Computed values

crystal & system & theory & remark & A$_{iso}$(²⁹Si) [MHz] & anisotropic part b of the silicon-29 hyperfine interaction (where A∥ = a + 2b) [MHz] \\
\hline
diamond cubic silicon & $\mathrm{Pt_{i}}$ defect, charge +1, spin 1/2, about C2h symmetry, nucleus: Si with 4 Si at 2.34 to 2.36 Å, 2.34 Å from the atom with the most spin, mean of 2 alike & r2SCAN on HSE06 geometries & probably depends on the cell's size; the isotropic part lacks core polarization & 2.03 & -1.02 \\